The (110) facet of ordered Ti$_{0.5}$Zr$_{0.5}$N (space group P4/mmm) (6.6 Å film) was studied in PET-OMAD-S (machine-learned potential), where its surface energy equals 1.30 J/m².
Within PET-MAD-S 1.6 (machine-learned potential), the (11-20) facet of InAl$_2$Sb$_3$ (space group P3m1) (4.4 Å film) is found to have a surface energy of 0.49 J/m².
Within PBE, the (10-10) facet of Mn$_3$Ir (space group P6$_3$/mmc) (13.4 Å film) (remark: doubtful) is found to have a surface energy of 2.70 J/m².
Within rigid-ion Morse (force field), the (110) facet of stishovite (SiO$_2$) (9.0 Å film) is found to have a surface energy of 1.99 J/m². As measured, SiO2 (amorphous) has a mean surface energy of 0.259 J/m² (296 K, heat of solution).